CuI2Br (space group P21/m, No. 11), (001)-oriented surface, thickness t = 10.3 Å / v2-sregTM / work function 5.49 eV
BaCa2Mg (space group P4/mmm, No. 123), (110)-oriented surface, thickness t = 11.1 Å / HSE06 / work function 2.61 eV
CoIn (space group P6/mmm), (10-11) surface, 10.4 Å film / HISS / work function 3.98 eV
RbK2PtO4 (space group I-4m2), (100) surface, 6.3 Å film / WC / work function 3.73 eV
CaWF6 (space group Fm-3m, No. 225), (001)-oriented surface, thickness t = 12.6 Å / r2SCAN / work function 3.48 eV
germanium monoxide (GeO), As_O in a sheet, x_As = 25% / WC (remark: doubtful) / work function 3.99 eV
ordered HfS1.5Se0.5, P_Se in a sheet, on 1 of 6 sublattice sites / PBEsol (remark: doubtful) / work function 6.20 eV
Sc3RhNi2 (space group P4/mmm, No. 123), (110)-oriented surface, thickness t = 8.9 Å / r2SCAN / work function 3.76 eV